DFT results

formula	case	functional	remark	result
Cu substituting for Al at the coincidence interface of NiAl(110) with N-terminated wurtzite AlN(000-1)	substituting for Al 2.8 Å from the interface plane, one solute atom per 0.93 nm², matched at 8:11 surface cells, rotated by 12.4°, AlN strained by 3.7% and -2.7%	r2SCAN meta-GGA	not checked against measurements; an idealized interface, with no sites tried inside the AlN	segregation energy from a substitutional site in bulk NiAl (negative if bound) 0.08 eV
NiAl(110)/SiO₂(0001) coincidence interface (α-quartz, O-terminated), W on Ni site	one impurity atom per 1.74 nm², near-coincidence match of 15:8 surface cells, in-plane rotation 30°, misfit accommodated by straining SiO₂ 2.9% and 0.8%	RPBE	not checked against measurements; an idealized interface, with no sites tried inside the SiO2; the partner has distorted	segregation energy from a substitutional site in bulk NiAl (negative if bound) (most stable site) -1.10 eV